Relaxed structures from a DFT study of the reaction O-H* + Ti(C5Me5)(OMe)3 → O-Ti(C5Me5)(OMe)2* + MeOH (first ligand exchange) on hydroxylated anatase TiO2(001), with 4.7 terminal OH per nm²

They can include metastable forms and reference structures, such as a clean host or a free molecule. Learned potentials proposed many of the starting structures, and made any amorphous part.

A slab (C13H36O81Ti37), relaxed in r2SCAN+rVV10 with the first 63 atoms held:
167
Lattice="11.3252 0 0 0 11.3252 0 0 0 32.5" pbc="T T F"
H 8.209 0.358 6
H 1.219 0.565 6.51
H 5.074 3.08 6.616
O 7.602 0.597 6.709
H 11.316 2.146 6.725
O 0.296 0.587 6.818
O 3.492 0.589 6.821
H 3.692 1.567 6.768
H 7.426 2.144 6.76
O 11.254 3.138 6.787
O 4.137 3.077 6.883
O 7.269 3.125 6.881
O 0.017 5.879 7.621
O 3.733 5.895 7.627
O 7.56 5.909 7.598
O 11.28 9.149 7.622
O 3.805 9.166 7.598
O 7.571 9.197 7.658
Ti 11.31 4.165 8.206
Ti 3.755 10.856 8.22
Ti 7.536 10.867 8.233
Ti 3.772 4.221 8.28
Ti 7.527 4.213 8.252
Ti 11.322 10.812 8.269
Ti -0.001 7.499 8.414
Ti 3.772 7.538 8.405
Ti 7.549 7.511 8.417
O 5.666 11.151 8.643
O 1.909 3.917 8.657
O 9.411 4.004 8.693
O 9.453 11.131 8.65
O 5.644 4.198 8.778
O 5.663 7.532 8.775
O 9.434 7.519 8.785
O 1.884 7.566 8.78
O 1.871 10.9 8.752
O 3.765 3.738 10.233
O 7.541 3.722 10.218
O 11.323 3.737 10.187
O 7.551 11.246 10.197
O 11.315 11.25 10.237
O 3.781 11.277 10.204
O 3.774 7.502 10.328
O 7.546 7.479 10.333
O 11.324 7.494 10.337
Ti 1.874 3.714 10.639
Ti 9.431 3.734 10.633
Ti 5.655 11.305 10.639
Ti 9.438 11.298 10.65
Ti 5.659 3.75 10.664
Ti 1.887 7.501 10.727
Ti 5.658 7.518 10.728
Ti 9.437 7.509 10.728
Ti 1.89 11.271 10.658
O 1.876 1.839 11.058
O 5.665 1.846 11.06
O 9.434 1.844 11.06
O 1.883 5.615 11.093
O 5.657 5.631 11.125
O 9.435 5.617 11.103
O 1.894 9.389 11.119
O 5.66 9.404 11.093
O 9.427 9.398 11.096
O 5.64 11.285 12.602
O 9.446 11.296 12.638
O 1.874 3.724 12.673
O 5.666 3.725 12.693
O 9.427 3.727 12.68
O 1.879 7.512 12.672
O 5.662 7.516 12.699
O 9.429 7.508 12.686
O 1.883 11.294 12.656
Ti 1.88 9.413 13.04
Ti 5.656 9.409 13.028
Ti 9.433 9.415 13.028
Ti 5.652 1.829 13.074
Ti 1.879 1.859 13.109
Ti 9.44 1.866 13.098
Ti 1.875 5.61 13.097
Ti 5.666 5.589 13.126
Ti 9.432 5.601 13.128
O 3.768 9.409 13.433
O 7.544 9.42 13.419
O 11.321 9.393 13.431
O 7.55 1.818 13.5
O 3.765 1.855 13.53
O 3.775 5.624 13.533
O 11.319 5.6 13.547
O 11.318 1.837 13.551
O 7.539 5.621 13.582
O 5.667 1.394 14.958
O 1.891 6.025 14.997
O 1.879 9.415 14.998
O 9.43 9.392 14.974
O 5.66 9.452 14.977
O 1.894 1.66 15.084
O 9.405 1.678 15.082
O 5.629 5.772 15.123
O 9.45 5.866 15.076
Ti 3.773 9.417 15.349
Ti 7.544 9.392 15.339
Ti 11.316 9.401 15.351
Ti 0.001 1.429 15.536
Ti 3.793 1.402 15.5
Ti 7.541 1.374 15.456
Ti 0.008 6.086 15.523
Ti 3.767 6.089 15.485
Ti 7.554 6.047 15.564
O 3.805 7.769 16.128
O 7.517 7.762 16.132
O 7.593 11.038 16.134
O 11.277 11.067 16.118
O 11.309 7.785 16.17
O 3.75 11.044 16.161
O 4.11 2.489 16.877
O 7.145 2.506 16.857
O 0.235 5.012 16.915
O 3.406 4.955 16.902
O 11.291 2.481 16.987
H 3.862 3.458 16.952
H 0.113 4.012 16.978
H 7.521 4.054 17.035
O 7.614 5.045 17.012
H 6.187 2.524 17.056
H 2.463 4.941 17.143
H 10.789 2.177 17.85
H 9.202 9.876 17.885
H 2.136 10.637 17.876
H 0.999 9.338 18.312
H 7.658 0.536 18.579
H 10.063 8.5 18.582
H 9.442 3.806 18.694
H 8.311 8.581 18.674
C 9.225 9.18 18.73
C 1.563 10.197 18.695
O 10.025 1.86 19.037
O 0.707 11.162 19.23
H 8.198 2.769 19.407
C 9.266 3 19.412
H 6.622 10.676 19.355
C 7.325 0.167 19.55
H 2.26 9.838 19.459
H 6.771 0.965 20.043
C 9.309 9.917 20.026
Ti 10.68 0.498 20.193
H 0.068 8.115 20.229
H 0.805 3.192 20.312
H 9.558 3.343 20.411
C 8.459 11.004 20.388
H 2.012 1.932 20.626
C 1.165 2.475 21.061
C 10.209 9.684 21.102
C 11.245 8.611 21.187
O 0.138 1.588 21.46
H 0.886 8.999 21.516
C 8.851 0.131 21.674
H 7.599 1.87 21.859
H 1.515 3.032 21.935
H 10.943 7.846 21.908
C 9.931 10.641 22.116
C 8.262 1.252 22.464
H 9.043 1.897 22.872
H 7.68 0.869 23.308
C 10.617 10.772 23.431
H 0.206 10.178 23.467
H 10.886 0.487 23.627
H 9.968 10.432 24.244

A slab (C13H36O81Ti37), relaxed in r2SCAN+rVV10 with the first 63 atoms held:
167
Lattice="11.3252 0 0 0 11.3252 0 0 0 32.5" pbc="T T F"
H 8.209 0.358 6
H 1.219 0.565 6.51
H 5.074 3.08 6.616
O 7.602 0.597 6.709
H 11.316 2.146 6.725
O 0.296 0.587 6.818
O 3.492 0.589 6.821
H 3.692 1.567 6.768
H 7.426 2.144 6.76
O 11.254 3.138 6.787
O 4.137 3.077 6.883
O 7.269 3.125 6.881
O 0.017 5.879 7.621
O 3.733 5.895 7.627
O 7.56 5.909 7.598
O 11.28 9.149 7.622
O 3.805 9.166 7.598
O 7.571 9.197 7.658
Ti 11.31 4.165 8.206
Ti 3.755 10.856 8.22
Ti 7.536 10.867 8.233
Ti 3.772 4.221 8.28
Ti 7.527 4.213 8.252
Ti 11.322 10.812 8.269
Ti -0.001 7.499 8.414
Ti 3.772 7.538 8.405
Ti 7.549 7.511 8.417
O 5.666 11.151 8.643
O 1.909 3.917 8.657
O 9.411 4.004 8.693
O 9.453 11.131 8.65
O 5.644 4.198 8.778
O 5.663 7.532 8.775
O 9.434 7.519 8.785
O 1.884 7.566 8.78
O 1.871 10.9 8.752
O 3.765 3.738 10.233
O 7.541 3.722 10.218
O 11.323 3.737 10.187
O 7.551 11.246 10.197
O 11.315 11.25 10.237
O 3.781 11.277 10.204
O 3.774 7.502 10.328
O 7.546 7.479 10.333
O 11.324 7.494 10.337
Ti 1.874 3.714 10.639
Ti 9.431 3.734 10.633
Ti 5.655 11.305 10.639
Ti 9.438 11.298 10.65
Ti 5.659 3.75 10.664
Ti 1.887 7.501 10.727
Ti 5.658 7.518 10.728
Ti 9.437 7.509 10.728
Ti 1.89 11.271 10.658
O 1.876 1.839 11.058
O 5.665 1.846 11.06
O 9.434 1.844 11.06
O 1.883 5.615 11.093
O 5.657 5.631 11.125
O 9.435 5.617 11.103
O 1.894 9.389 11.119
O 5.66 9.404 11.093
O 9.427 9.398 11.096
O 1.908 11.294 12.65
O 5.671 11.281 12.594
O 9.428 11.305 12.637
O 1.861 3.72 12.673
O 5.667 3.725 12.698
O 9.448 3.727 12.678
O 1.872 7.505 12.689
O 5.641 7.52 12.69
O 9.441 7.514 12.691
Ti 1.892 9.407 13.038
Ti 5.66 9.408 13.029
Ti 9.428 9.419 13.025
Ti 1.903 1.85 13.107
Ti 5.681 1.827 13.069
Ti 9.456 1.869 13.104
Ti 1.852 5.597 13.115
Ti 5.641 5.596 13.124
Ti 9.428 5.601 13.124
O 3.776 9.419 13.437
O 7.543 9.404 13.424
O -0.001 9.452 13.41
O 3.794 1.848 13.515
O 7.578 1.841 13.521
O 3.739 5.612 13.547
O 0.009 1.821 13.562
O 7.531 5.634 13.55
O 11.306 5.626 13.562
O 5.697 1.309 14.928
O 1.881 9.4 14.987
O 5.663 9.425 14.988
O 9.435 9.464 14.963
O 1.93 1.626 15.065
O 9.437 1.718 15.121
O 9.427 5.826 15.074
O 1.847 5.879 15.077
O 5.617 5.859 15.069
Ti 11.32 9.469 15.318
Ti 3.778 9.384 15.358
Ti 7.55 9.399 15.35
Ti 3.827 1.339 15.467
Ti 7.56 1.367 15.476
Ti 0.031 1.475 15.542
Ti 3.736 6.05 15.509
Ti 7.525 6.068 15.52
Ti 11.291 6.112 15.557
O 3.762 7.739 16.14
O 7.565 7.773 16.139
O 11.246 7.811 16.064
O 0.012 11.104 16.135
O 3.744 11.002 16.179
O 7.606 11.037 16.16
O 4.218 2.431 16.817
H 4.08 3.434 16.814
O 7.092 2.489 16.855
O 0.179 2.588 16.941
O 3.648 4.874 16.887
O 7.47 5.019 16.927
H 6.128 2.44 17.045
H 7.351 4.027 16.955
H 11.051 4.218 17.049
O 11.25 5.18 17.131
H 2.848 4.628 17.448
H 0.914 2.971 17.519
H 2.087 8.846 17.728
H 9.112 4.187 18.171
O 1.285 7.088 18.38
O 1.818 3.897 18.491
H 8.653 6.359 18.502
H 9.915 7.583 18.467
C 1.519 8.447 18.574
H 0.574 9 18.641
H 9.869 2.784 18.928
H 3.733 6.858 18.9
H 2.493 2.006 19.001
H 3.698 3.292 19.142
C 9.374 3.736 19.123
C 9.318 6.949 19.129
C 2.645 3.049 19.293
Ti 1.051 5.548 19.314
H 2.093 8.632 19.49
H 8.434 3.517 19.64
H 4.496 5.428 19.605
H 8.699 7.606 19.746
C 3.833 6.273 19.821
C 10.217 4.643 19.949
C 10.167 6.067 19.986
O 2.59 5.821 20.305
H 0.174 2.145 20.438
H 2.417 3.167 20.352
H 4.313 6.893 20.586
H 10.842 8.619 20.759
C 11.121 4.205 20.951
C 11.046 6.499 21.015
C 0.027 2.776 21.317
C 11.273 7.905 21.46
C 0.303 5.347 21.615
H 1.012 8.133 21.564
H 10.483 2.381 21.851
H 0.891 2.657 21.97
H 10.81 8.078 22.436
H 1.936 4.515 22.729
C 1.25 5.362 22.76
H 1.856 6.267 22.753
H 0.707 5.322 23.71

A slab (C13H36O81Ti37), relaxed in r2SCAN+rVV10 with the first 63 atoms held:
167
Lattice="11.3252 0 0 0 11.3252 0 0 0 32.5" pbc="T T F"
H 8.209 0.358 6
H 1.219 0.565 6.51
H 5.074 3.08 6.616
O 7.602 0.597 6.709
H 11.316 2.146 6.725
O 0.296 0.587 6.818
O 3.492 0.589 6.821
H 3.692 1.567 6.768
H 7.426 2.144 6.76
O 11.254 3.138 6.787
O 4.137 3.077 6.883
O 7.269 3.125 6.881
O 0.017 5.879 7.621
O 3.733 5.895 7.627
O 7.56 5.909 7.598
O 11.28 9.149 7.622
O 3.805 9.166 7.598
O 7.571 9.197 7.658
Ti 11.31 4.165 8.206
Ti 3.755 10.856 8.22
Ti 7.536 10.867 8.233
Ti 3.772 4.221 8.28
Ti 7.527 4.213 8.252
Ti 11.322 10.812 8.269
Ti -0.001 7.499 8.414
Ti 3.772 7.538 8.405
Ti 7.549 7.511 8.417
O 5.666 11.151 8.643
O 1.909 3.917 8.657
O 9.411 4.004 8.693
O 9.453 11.131 8.65
O 5.644 4.198 8.778
O 5.663 7.532 8.775
O 9.434 7.519 8.785
O 1.884 7.566 8.78
O 1.871 10.9 8.752
O 3.765 3.738 10.233
O 7.541 3.722 10.218
O 11.323 3.737 10.187
O 7.551 11.246 10.197
O 11.315 11.25 10.237
O 3.781 11.277 10.204
O 3.774 7.502 10.328
O 7.546 7.479 10.333
O 11.324 7.494 10.337
Ti 1.874 3.714 10.639
Ti 9.431 3.734 10.633
Ti 5.655 11.305 10.639
Ti 9.438 11.298 10.65
Ti 5.659 3.75 10.664
Ti 1.887 7.501 10.727
Ti 5.658 7.518 10.728
Ti 9.437 7.509 10.728
Ti 1.89 11.271 10.658
O 1.876 1.839 11.058
O 5.665 1.846 11.06
O 9.434 1.844 11.06
O 1.883 5.615 11.093
O 5.657 5.631 11.125
O 9.435 5.617 11.103
O 1.894 9.389 11.119
O 5.66 9.404 11.093
O 9.427 9.398 11.096
O 1.882 11.288 12.649
O 5.65 11.296 12.62
O 9.45 11.288 12.622
O 1.883 3.732 12.674
O 5.669 3.736 12.692
O 9.422 3.731 12.681
O 1.871 7.507 12.679
O 5.664 7.521 12.693
O 9.432 7.506 12.692
Ti 1.879 9.413 13.038
Ti 5.657 9.42 13.026
Ti 9.436 9.409 13.027
Ti 5.664 1.843 13.104
Ti 9.449 1.841 13.099
Ti 1.887 1.851 13.107
Ti 1.873 5.603 13.101
Ti 5.655 5.597 13.112
Ti 9.435 5.581 13.116
O 3.767 9.427 13.424
O 11.318 9.415 13.434
O 7.548 9.456 13.419
O 7.556 1.849 13.523
O 0.004 1.87 13.528
O 3.773 1.861 13.536
O 3.777 5.649 13.528
O 11.307 5.618 13.562
O 7.539 5.662 13.563
O 5.669 1.52 15.014
O 9.449 1.482 15.008
O 1.883 1.567 15.045
O 1.895 5.929 15.027
O 1.88 9.362 14.993
O 5.66 9.386 14.971
O 9.429 9.366 14.98
O 9.418 5.747 15.123
O 5.64 5.763 15.125
Ti 3.77 9.398 15.34
Ti 7.542 9.4 15.335
Ti 11.315 9.368 15.354
Ti 0.005 1.364 15.515
Ti 3.786 1.388 15.511
Ti 7.559 1.374 15.488
Ti 0.006 6.035 15.545
Ti 7.561 6.044 15.522
Ti 3.771 6.077 15.491
O 3.795 7.744 16.132
O 7.522 7.718 16.101
O 3.777 11.009 16.145
O 11.303 7.733 16.159
O 7.548 10.999 16.158
O 11.321 11.003 16.154
O 3.831 2.421 16.931
O 7.6 2.449 16.87
O 11.259 2.449 16.931
H 3.784 3.412 17.002
H 7.597 3.442 16.98
H 0.116 3.981 16.973
O 0.207 4.985 16.958
O 3.522 4.985 16.97
O 7.473 5.004 17.066
H 2.604 5.004 17.287
H 6.697 5.147 17.621
H 10.794 2.198 17.834
H 9.314 10.058 17.859
H 1.635 10.024 18.076
H 2.718 0.078 18.335
H 10.462 8.839 18.432
H 7.812 0.634 18.637
H 8.736 8.581 18.627
H 9.461 3.875 18.707
C 9.523 9.344 18.66
C 2.014 10.728 18.826
O 10.141 1.973 19.1
H 6.836 10.678 19.334
O 0.966 0.141 19.379
H 8.278 2.802 19.475
C 9.334 3.085 19.452
C 7.496 0.191 19.582
H 2.543 10.165 19.602
C 9.559 10.025 19.988
H 6.899 0.93 20.115
H 0.527 8.476 20.059
Ti 10.84 0.652 20.273
H 0.87 3.293 20.376
H 9.628 3.468 20.435
C 8.647 11.039 20.402
C 0.237 8.767 21.068
C 10.466 9.779 21.056
H 2.09 2.267 21.152
C 1.112 2.741 21.293
O 0.125 1.779 21.603
H 11.246 7.86 21.591
H 1.129 9.14 21.576
C 9.009 0.114 21.714
H 7.661 1.767 21.983
H 1.185 3.456 22.118
C 10.131 10.659 22.12
C 8.365 1.164 22.556
H 9.114 1.835 22.982
H 7.815 0.715 23.389
C 10.8 10.759 23.447
H 0.43 10.233 23.456
H 10.989 0.476 23.709
H 10.175 10.322 24.231

A slab (C13H36O81Ti37), relaxed in r2SCAN+rVV10 with the first 63 atoms held:
167
Lattice="11.3252 0 0 0 11.3252 0 0 0 32.5" pbc="T T F"
H 8.209 0.358 6
H 1.219 0.565 6.51
H 5.074 3.08 6.616
O 7.602 0.597 6.709
H 11.316 2.146 6.725
O 0.296 0.587 6.818
O 3.492 0.589 6.821
H 3.692 1.567 6.768
H 7.426 2.144 6.76
O 11.254 3.138 6.788
O 4.137 3.077 6.883
O 7.269 3.125 6.881
O 0.017 5.879 7.621
O 3.733 5.895 7.627
O 7.56 5.909 7.598
O 11.28 9.149 7.622
O 3.805 9.166 7.598
O 7.571 9.197 7.658
Ti 11.31 4.165 8.206
Ti 3.755 10.856 8.22
Ti 7.536 10.867 8.233
Ti 3.772 4.221 8.28
Ti 7.527 4.213 8.252
Ti 11.322 10.812 8.269
Ti -0.001 7.499 8.414
Ti 3.772 7.538 8.405
Ti 7.549 7.511 8.417
O 9.453 11.131 8.65
O 5.666 11.151 8.643
O 1.91 3.917 8.657
O 9.411 4.004 8.693
O 5.644 4.198 8.778
O 5.663 7.532 8.775
O 9.434 7.519 8.785
O 1.884 7.566 8.78
O 1.871 10.9 8.752
O 3.765 3.738 10.233
O 7.541 3.722 10.218
O 11.323 3.737 10.187
O 7.551 11.246 10.197
O 11.315 11.25 10.237
O 3.781 11.277 10.204
O 3.774 7.502 10.328
O 7.546 7.479 10.333
O 11.324 7.494 10.337
Ti 1.874 3.714 10.639
Ti 9.431 3.734 10.633
Ti 5.655 11.305 10.639
Ti 9.438 11.298 10.65
Ti 5.659 3.75 10.664
Ti 1.887 7.501 10.727
Ti 5.658 7.518 10.728
Ti 9.437 7.51 10.728
Ti 1.89 11.271 10.658
O 1.876 1.839 11.058
O 5.665 1.846 11.06
O 9.434 1.844 11.06
O 1.883 5.615 11.093
O 5.657 5.632 11.125
O 9.435 5.617 11.103
O 1.894 9.389 11.119
O 5.66 9.404 11.093
O 9.427 9.398 11.096
O 5.657 11.293 12.621
O 9.431 11.287 12.628
O 1.883 3.725 12.673
O 5.658 3.728 12.692
O 9.426 3.727 12.681
O 1.886 7.512 12.668
O 5.657 7.518 12.697
O 9.432 7.505 12.688
O 1.882 11.29 12.653
Ti 1.886 9.413 13.037
Ti 5.656 9.416 13.029
Ti 9.432 9.409 13.026
Ti 5.651 1.843 13.101
Ti 1.883 1.858 13.104
Ti 9.431 1.853 13.091
Ti 1.885 5.611 13.093
Ti 5.665 5.595 13.124
Ti 9.431 5.592 13.127
O 3.771 9.415 13.434
O 7.546 9.398 13.422
O 11.321 9.387 13.428
O 3.762 1.837 13.544
O 7.544 1.839 13.519
O 11.319 1.834 13.524
O 3.777 5.619 13.534
O 11.323 5.596 13.545
O 7.541 5.619 13.585
O 5.663 1.536 15.026
O 9.432 1.563 15.029
O 1.896 6.054 14.988
O 1.882 9.401 14.994
O 5.662 9.449 14.98
O 9.431 9.415 14.979
O 1.865 1.654 15.072
O 5.63 5.805 15.116
O 9.452 5.848 15.081
Ti 7.546 9.382 15.339
Ti 11.321 9.386 15.344
Ti 3.772 9.422 15.355
Ti 3.771 1.411 15.532
Ti 7.544 1.372 15.487
Ti 11.317 1.399 15.501
Ti 0.013 6.08 15.506
Ti 3.77 6.105 15.488
Ti 7.553 6.041 15.565
O 3.813 7.781 16.142
O 7.533 7.763 16.146
O 7.564 11.037 16.141
O 11.312 11.05 16.125
O 11.297 7.775 16.164
O 3.751 11.042 16.173
O 7.54 2.446 16.947
H 0.122 3.999 16.936
O 0.283 4.99 16.885
O 3.401 4.979 16.902
O 3.858 2.441 16.957
O 11.2 2.465 16.972
H 3.779 3.434 17.009
O 7.579 5.015 16.991
H 7.566 4.017 17.051
H 2.449 4.963 17.114
H 10.577 2.315 17.733
H 7.493 1.971 17.822
H 9.584 10.219 17.88
H 5.491 0.815 18.209
H 6.312 10.589 18.477
H 0.344 11.265 18.464
H 10.187 8.769 18.675
H 8.461 9.1 18.651
C 9.441 9.567 18.746
C 6.12 0.252 18.903
O 7.333 0.948 19.107
H 10.251 4.436 19.073
O 9.787 2.437 19.232
C 0.564 0.06 19.524
H 0.984 1.057 19.662
H 0.234 3.41 19.69
C 10.478 3.58 19.715
H 5.582 0.142 19.849
H 1.348 10.663 19.776
C 9.58 10.319 20.031
Ti 8.78 1.21 20.211
H 7.632 3.871 20.164
H 7.087 9.13 20.288
C 10.682 11.158 20.37
H 10.176 3.807 20.742
H 6.254 3.076 20.947
C 7.285 3.413 21.099
C 8.669 10.324 21.126
C 7.409 9.531 21.247
O 8.105 2.33 21.506
C 10.439 0.368 21.664
H 6.587 10.123 21.654
H 0.727 1.782 21.782
H 7.293 4.176 21.881
H 7.557 8.683 21.923
C 9.202 11.17 22.133
C 11.314 1.306 22.427
H 10.728 2.09 22.911
H 0.534 0.775 23.213
C 8.601 0.139 23.463
H 7.591 11.063 23.543
H 8.546 1.216 23.636
H 9.201 11.023 24.264

A slab (C12H32O80Ti37), relaxed in r2SCAN+rVV10 with the first 63 atoms held:
161
Lattice="11.3252 0 0 0 11.3252 0 0 0 32.5" pbc="T T F"
H 8.209 0.358 6
H 1.219 0.565 6.51
H 5.074 3.08 6.616
O 7.602 0.597 6.709
H 11.316 2.146 6.725
O 0.296 0.587 6.818
O 3.492 0.589 6.821
H 3.692 1.567 6.768
H 7.426 2.144 6.76
O 11.254 3.138 6.787
O 4.137 3.077 6.883
O 7.269 3.125 6.881
O 0.017 5.879 7.621
O 3.733 5.895 7.627
O 7.56 5.909 7.598
O 11.28 9.149 7.622
O 3.805 9.166 7.598
O 7.571 9.197 7.658
Ti 11.31 4.165 8.206
Ti 3.755 10.856 8.22
Ti 7.536 10.867 8.233
Ti 3.772 4.221 8.28
Ti 7.527 4.213 8.252
Ti 11.322 10.812 8.269
Ti -0.001 7.499 8.414
Ti 3.772 7.538 8.405
Ti 7.549 7.511 8.417
O 5.666 11.151 8.643
O 1.909 3.917 8.657
O 9.411 4.004 8.693
O 9.453 11.131 8.65
O 5.644 4.198 8.778
O 5.663 7.532 8.775
O 9.434 7.519 8.785
O 1.884 7.566 8.78
O 1.871 10.9 8.752
O 3.765 3.738 10.233
O 7.541 3.722 10.218
O 11.323 3.737 10.187
O 7.551 11.246 10.197
O 11.315 11.25 10.237
O 3.781 11.277 10.204
O 3.774 7.502 10.328
O 7.546 7.479 10.333
O 11.324 7.494 10.337
Ti 1.874 3.714 10.639
Ti 9.431 3.734 10.633
Ti 5.655 11.305 10.639
Ti 9.438 11.298 10.65
Ti 5.659 3.75 10.664
Ti 1.887 7.501 10.727
Ti 5.658 7.518 10.728
Ti 9.437 7.509 10.728
Ti 1.89 11.271 10.658
O 1.876 1.839 11.058
O 5.665 1.846 11.06
O 9.434 1.844 11.06
O 1.883 5.615 11.093
O 5.657 5.631 11.125
O 9.435 5.617 11.103
O 1.894 9.389 11.119
O 5.66 9.404 11.093
O 9.427 9.398 11.096
O 5.642 11.296 12.623
O 9.425 11.287 12.616
O 1.884 3.728 12.674
O 5.665 3.729 12.692
O 9.416 3.725 12.683
O 1.88 7.514 12.662
O 5.676 7.515 12.701
O 9.427 7.504 12.695
O 1.89 11.292 12.652
Ti 1.885 9.416 13.036
Ti 5.658 9.416 13.03
Ti 9.427 9.407 13.027
Ti 5.643 1.842 13.107
Ti 9.418 1.841 13.085
Ti 1.879 1.859 13.101
Ti 1.888 5.615 13.089
Ti 5.685 5.592 13.129
Ti 9.43 5.584 13.131
O 3.772 9.409 13.428
O 7.545 9.442 13.423
O 11.319 9.417 13.422
O 3.753 1.841 13.545
O 7.534 1.834 13.528
O 11.31 1.827 13.509
O 3.795 5.624 13.536
O 11.322 5.596 13.543
O 7.548 5.624 13.599
O 9.428 1.488 15.001
O 5.649 1.554 15.035
O 1.902 6.1 14.956
O 1.883 9.387 14.988
O 5.661 9.429 14.977
O 9.43 9.418 14.978
O 1.843 1.655 15.068
O 9.46 5.799 15.11
O 5.651 5.755 15.159
Ti 3.772 9.411 15.349
Ti 7.547 9.417 15.346
Ti 11.321 9.406 15.338
Ti 3.758 1.405 15.53
Ti 7.533 1.389 15.496
Ti 11.298 1.392 15.473
Ti 0.027 6.087 15.5
Ti 3.771 6.095 15.477
Ti 7.564 6.045 15.604
O 3.822 7.766 16.14
O 7.542 7.756 16.129
O 11.299 7.777 16.131
O 0.002 11.048 16.138
O 3.743 11.031 16.156
O 7.54 11.025 16.173
O 3.774 2.444 16.943
O 7.628 2.502 16.862
O 11.076 2.559 16.873
H 0.212 4.046 16.92
O 0.437 5.023 16.883
O 3.308 4.973 16.865
H 3.639 3.433 16.977
H 7.591 3.487 16.96
H 2.336 4.98 17.024
O 7.672 5.11 17.131
H 10.229 2.686 17.34
H 5.434 3.971 18.131
H 5.961 7.482 18.103
H 4.771 6.201 18.352
O 9.667 6.713 18.641
H 10.072 8.724 18.567
H 0.154 7.646 18.65
Ti 8.521 5.355 18.834
O 9.681 3.923 18.924
C 5.465 6.868 18.86
C 10.459 7.801 19.011
H 6.019 2.696 19.183
C 5.599 3.701 19.173
H 0.155 3.002 19.283
H 4.875 7.547 19.482
H 4.616 3.66 19.652
C 10.856 3.8 19.694
H 0.108 4.732 19.675
C 6.432 6.101 19.695
H 7.738 8.652 19.711
C 6.489 4.685 19.848
H 10.478 7.921 20.099
H 8.165 2.37 20.384
C 7.444 6.67 20.5
H 10.616 3.551 20.733
C 7.662 8.136 20.671
C 7.529 4.384 20.768
C 7.876 3.006 21.223
C 8.137 5.612 21.159
H 8.562 8.351 21.244
H 6.816 8.58 21.205
H 7.016 2.54 21.712
H 10.124 6.287 21.689
H 8.698 3.009 21.938
C 9.254 5.796 22.135
H 9.592 4.844 22.541
H 8.933 6.417 22.976
